{"compound": "Mn3C6N8S3", "space_group": "P-6", "method": "r2SCAN+U+rVV10", "remark": "the magnetic order is undecided", "maximum on-site magnetic moment [Bohr magnetons]": 4.27, "μ_0M_s [T]": 0.20, "E(lowest non-FM order) − E(FM) [meV per magnetic atom]": -69}